Simulation summary

| Crystal | Space group | Case | Theory | Remark | Result |
|---|---|---|---|---|---|
| β-Si3N4(0001) surface terminated with 6.0 NH2 and 6.0 NH per nm² | - | band of the symmetric N-C stretch of CH3 bonded to N (mixed with the rock of CH3 bonded to N; one mode per cell) at the reacting site after the step N-H* + SiMe3(NMe2) → N-SiMe2(NMe2)* + CH4, cell covering 1.5 square nanometres | r²SCAN+rVV10 | such values missed their lab check in r2SCAN+rVV10; the product may have lower forms | harmonic wavenumber 990 cm-1; harmonic wavenumber with D in place of H 842 cm-1 |
| clean Si(111)-2×2 with adatoms | - | band of the rock of BH2 bonded to Si (one mode per cell) at the reacting site after the step BH3(g) → BH2* + H* (at an adatom and the nearest rest atom (bare Si and bare Si)), 1.5 nm² cell | r²SCAN+rVV10 | the product may have lower forms | harmonic wavenumber 619 cm-1; harmonic wavenumber with D in place of H 498 cm-1 |
| hydroxylated α-Al2O3(0001), with 15.3 bridging OH per nm² | - | gain peak (mostly the O-H stretch of hydrogen-bonded OH bonded to two Al; the lower in wavenumber of 2 such) in the infrared difference spectrum (after less before, reacting groups only, field normal to the surface, 20 cm-1 line width) of the step O-H* + Hf(MeCp)2Me(OMe) → O-Hf(MeCp)2(OMe)* + CH4, 1.4 nm² cell | r²SCAN+rVV10 | such values missed their lab check in r2SCAN+rVV10; the product may have lower forms | harmonic wavenumber 3490 cm-1 |
| baddeleyite (ZrO2) | - | chlorine-hydrogen pair (Cl_O–H_i), charge 0, at a 3-fold site of O, C1 symmetry, local vibrational mode: the 3rd highest of 3 | RPBE at r²SCAN's lattice | - | harmonic wavenumber (72-site cell, one k-point) 879 cm-1 |
| GaN(0001), with NH2 on three in four of the top Ga atoms and NH3 on the rest | - | band of the wag of NH2 bonded to Ga (mixed with the torsion of NH3 bonded to Ga; the 2nd highest in wavenumber of 3 such; 3 modes per cell), 1.0 nm² cell | r²SCAN+rVV10 | the slab has an unscreened polarization field | harmonic wavenumber (intensity-weighted mean) 636 cm-1; harmonic wavenumber with D in place of H 459 cm-1 |
| gaseous TiF2Cl | - | name: chlorodifluorotitanium | ωB97X-D3(BJ) | - | harmonic wavenumber (mode 1 of 6 in ascending order) 107 cm-1; harmonic wavenumber (mode 2 of 6 in ascending order) 131 cm-1; harmonic wavenumber (mode 3 of 6 in ascending order) 174 cm-1; harmonic wavenumber (mode 4 of 6 in ascending order) 448 cm-1; harmonic wavenumber (mode 5 of 6 in ascending order) 716 cm-1; harmonic wavenumber (mode 6 of 6 in ascending order) 768 cm-1 |
| molybdenite (MoS2) | P6_3/mmc | niobium-hydrogen pair (Nb_Mo–H_i), 2H polytype, at the measured lattice, charge 0, Cs symmetry, local vibrational mode: the 3rd highest of 3, a bend or wag of H across its bond to S | HSE06 hybrid DFT | the structure may be metastable in r2SCAN; may lie within the host's longitudinal optical band | harmonic wavenumber 527 cm-1 |
| amorphous SiO2 with 4.1 OH per nm² | - | band of the bend of OH bonded to Si (mixed with the Si-O stretch of OH bonded to Si; motion of the slab's own bonds; the lower in wavenumber of 2 such; one mode per cell) at the reacting site before the step O-H* + SiPh(OMe)3 → O-SiPh(OMe)2* + MeOH, 1.5 nm² cell | rev-vdW-DF2 | such values missed their lab check in r2SCAN+rVV10; one small patch, and a learned potential made the glass; less sure, as it couples to atoms that were held | harmonic wavenumber 817 cm-1 |
| clean Si0.25Ge0.75(001)-2×1 | - | band of the umbrella of SiH3 bonded to Si (one mode per cell) at the reacting site after the step Si2H6(g) → Si2H5* + H* (at the two atoms of one dimer (bare Si and bare Si)), cell covering 2.5 square nanometres | rev-vdW-DF2 | the product may have lower forms | harmonic wavenumber 804 cm-1 |
| 4H-SiC | - | oxygen-oxygen pair (O_i–O_i), 4H polytype, charge 0, Cs symmetry, local vibrational mode: the 3rd highest of 4, mostly of atoms other than the defect's O and O | HSE06 at r²SCAN's lattice | may lie within the host's longitudinal optical band | harmonic wavenumber 1005 cm-1 |
| Si0.5Ge0.5(100)-(2×1), with one H on each dimer atom | - | band of the bend of SiH bonded to Ge and two Si (mixed with the bend of SiH bonded to two Ge and Si; 2 modes per cell), 1.2 nm² cell | r²SCAN+rVV10 | one random arrangement of the alloy | harmonic wavenumber (intensity-weighted mean) 621 cm-1; harmonic wavenumber with D in place of H 463 cm-1 |
| gaseous PbO2⁺ | - | doublet, rearranged, cation of: lead dioxide | ωB97X-D3(BJ) | - | harmonic wavenumber (mode 1 of 3 in ascending order) 401 cm-1; harmonic wavenumber (mode 2 of 3 in ascending order) 427 cm-1; harmonic wavenumber (mode 3 of 3 in ascending order) 1230 cm-1 |
| (NH2 + H)/AlN(10-10) at full coverage (one NH2 atop each surface Al, one H atop each surface N) | - | band of the symmetric N-H stretch of weakly hydrogen-bonded NH2 bonded to Al and Hf (one mode per cell) at the reacting site after the step N-H* + Hf(NEtMe)4 → N-Hf(NEtMe)3* + HNEtMe, cell covering 0.9 square nanometres | rev-vdW-DF2 | the product may have lower forms | harmonic wavenumber 3259 cm-1 |
| diamond (C) | - | aluminum-boron pair (Al_C–B_C), charge 0, C3v symmetry, local vibrational mode: the only one, 2-fold degenerate | HSE06 at r²SCAN's lattice | - | harmonic wavenumber 1395 cm-1 |
| bare Ru(0001) surface | - | band of the antisymmetric Ru-O stretch of O bonded to C and three Ru (mixed with the skeletal bend at Ru bonded to O and 9 Ru; 2 modes per cell) at the reacting site before the step OMe* + H* → MeOH (earlier: MeOH dissociates at a bond to H), cell covering 1.0 square nanometres | r²SCAN+rVV10 | such values missed their lab check in r2SCAN+rVV10 | harmonic wavenumber (intensity-weighted mean) 337 cm-1; harmonic wavenumber with D in place of H 324 cm-1 |
| gaseous SnCl2I⁺ | - | singlet, cation of: dichloroiodotin | ωB97X-D3(BJ) | - | harmonic wavenumber (mode 1 of 6 in ascending order) 75 cm-1; harmonic wavenumber (mode 2 of 6 in ascending order) 98 cm-1; harmonic wavenumber (mode 3 of 6 in ascending order) 107 cm-1; harmonic wavenumber (mode 4 of 6 in ascending order) 251 cm-1; harmonic wavenumber (mode 5 of 6 in ascending order) 442 cm-1; harmonic wavenumber (mode 6 of 6 in ascending order) 464 cm-1 |
| gaseous InBrI⁺ | - | singlet, cation of: bromoiodoindium | ωB97X-D3(BJ) | - | harmonic wavenumber (mode 1 of 4 in ascending order) 63 cm-1; harmonic wavenumber (mode 2 of 4 in ascending order) 64 cm-1; harmonic wavenumber (mode 3 of 4 in ascending order) 211 cm-1; harmonic wavenumber (mode 4 of 4 in ascending order) 366 cm-1 |
| InGaZnO4 | P2/m | silicon-oxygen pair (Si_Ga–O_i), Ga and Zn ordered in rows, charge -1, C1 symmetry, local vibrational mode: the 2nd highest of 4 | RPBE at r²SCAN's lattice | its lab check passed, but had no case like this | harmonic wavenumber 890 cm-1 |
| bare monoclinic HfO2(-111) | - | band of the rock of CH3 bonded to N (the 2nd highest in wavenumber of 3 such; 3 modes per cell) at the reacting site after the step SiMe3(NMe2) → SiMe3* + NMe2*, 1.3 nm² cell | rev-vdW-DF2 | such values missed their lab check in r2SCAN+rVV10; the product may have lower forms | harmonic wavenumber (intensity-weighted mean) 1091 cm-1 |
| clean Si0.75Ge0.25(001)-2×1 | - | band of the antisymmetric deformation of GeH3 bonded to Si (2 modes per cell) at the reacting site after the step GeH4(g) → GeH3* + H* (at the two atoms of one dimer (bare Si and bare Si)), cell covering 2.4 square nanometres | DFT (PBEsol) | the product may have lower forms | harmonic wavenumber (intensity-weighted mean) 841 cm-1 |
| HfSiO4 | I41/amd | Y on Hf's site next to interstitial H, charge 0, C1 symmetry, local vibrational mode: the 4th highest of 4, a bend or wag of H across its bond to O, in a phonon gap | r2SCAN meta-GGA | its lab check passed, but had no case like this | harmonic wavenumber 798 cm-1; harmonic wavenumber (¹⁸O in place of ¹⁶O at an O 0.99 Å from the defect's H) 784 cm-1 |
| hydroxylated wz-ZnO(10-10) (surface densities in nm⁻²: terminal OH 3.0, bridging OH 3.0, H2O 3.0) | - | band of the torsion of OH bonded to Zn (4 modes per cell), cell covering 1.3 square nanometres | r²SCAN+rVV10 | such values missed their lab check in r2SCAN+rVV10 | harmonic wavenumber (intensity-weighted mean) 455 cm-1; harmonic wavenumber with D in place of H 344 cm-1 |
| gaseous LaOF⁻ | - | doublet, anion of: fluorooxolanthanum | ωB97X-D3(BJ) | the ion may have a lower form | harmonic wavenumber (mode 1 of 3 in ascending order) 163 cm-1; harmonic wavenumber (mode 2 of 3 in ascending order) 423 cm-1; harmonic wavenumber (mode 3 of 3 in ascending order) 742 cm-1 |
| gaseous BiH3 | - | name: bismuth trihydride | ωB97X-D3(BJ) | - | harmonic wavenumber (mode 1 of 6 in ascending order) 784 cm-1; harmonic wavenumber (mode 2 of 6 in ascending order) 803 cm-1; harmonic wavenumber (mode 3 of 6 in ascending order) 804 cm-1; harmonic wavenumber (mode 4 of 6 in ascending order) 1886 cm-1; harmonic wavenumber (mode 5 of 6 in ascending order) 1892 cm-1; harmonic wavenumber (mode 6 of 6 in ascending order) 1892 cm-1 |